MgO6Sn2Zn (space group R3) was studied in HSE06@PBE, where its theoretical band-gap energy equals 3.51 eV.
beta-tin nitride was studied in PET-OMat-S+D3(BJ) (machine-learned potential), where its ΔH_f equals 0.16 eV/atom.
LaLu3S4 (space group Pm-3m) was studied in GGA-PBE, where its V/N equals 21.2 A^3/atom.
Within r²SCAN, strontium titanate (space group P63/mmc) (+2% uniaxial strain along [1-100]) is found to have a lattice parameter along the a axis of 5.650 angstrom, a length of lattice vector c of 13.68 angstrom, a crystallographic density D_x of 4.899 g/cm^3, an average nearest-neighbor distance ⟨d_NN⟩ of 2.083 angstrom, a shortest bond length from Sr to its first coordination sphere of 2.644 angstrom and a longest Sr bond length in the first coordination shell of 2.927 angstrom. Measurements on unstrained SrTiO3 (Pm-3m) find a density of 5.1 g/cm³.
Within GGA-PBE, Na6Cl5Br (space group Cmmm) (-1.5% biaxial strain in the (010) plane, other dimensions held) is found to have an average nearest-neighbor distance ⟨d_NN⟩ of 2.817 angstrom, a shortest bond length from Na to its first coordination sphere of 2.788 angstrom and a longest Na bond length in the first coordination shell of 2.958 angstrom.
Al2CoCu (space group P-6m2) was studied in PET-OMat-S (machine-learned potential), where its ΔH_f equals -0.21 eV/atom.
In4TeSeS2 (space group P3m1) (+1.5% biaxial strain in the (0001) plane) was studied in MACE-MPA-0+D3(BJ) (machine-learned potential), where its strain energy per atom equals 3.069 meV atom⁻¹ and its mean in-plane stress (negative in compression) equals 1.064 GPa.
Within revPBE+D3, O4SiSn (space group P21/c) (+2.4% biaxial strain in the (001) plane, other dimensions held) is found to have a theoretical minimum direct energy gap of 1.566 eV.
Within DFT-LDA, Si4TiW (space group C2/m) is found to have a V/N of 13.4 A^3/atom.
Within GGA-PBEsol, Si3GeO8 (space group Pmmm) (+0.5% uniaxial strain along [100]) is found to have an average electron effective mass of 0.42 mₑ.
Within DFT-LDA, L10 CoPt (space group P4/mmm) (no spin) (remark: doubtful: it includes the strain energy of another functional's geometry) is found to have a total energy with respect to the ferromagnetically initialised solution of 180.0 meV per Co atom.
Co6ZrSiGe5 (space group P6mm) (-3% biaxial strain in the (0001) plane) was studied in DFT-LDA (remark: doubtful: the average over energy may be far from the value at the Fermi level itself, and can even change the other way), where its electronic density of states near the Fermi level (within about 0.4 eV) equals 0.702 states/eV per atom.
C2NbSn (space group P-4m2) was studied in GGA-PBEsol, where its ΔH_f equals 0.59 eV/atom.
AgNaSe (space group Pnma) was studied in PET-OMat-S (machine-learned potential), where its B_0 equals 40 GPa.
Within PET-MAD-S 1.6 (machine-learned potential), hafnium disulfide (space group P42/nmc) is found to have a ΔH_f of -1.55 eV/atom.
Within EAM (force field), AlCu (space group P4/mmm) (-2.25% uniaxial strain along [110], other dimensions held) (remark: doubtful: it relaxed to a cell whose proportions differ from the given one's by over 8%) is found to have a lowest Γ-point phonon frequency excluding acoustic modes (imaginary reported as negative) of 245.1 cm⁻¹.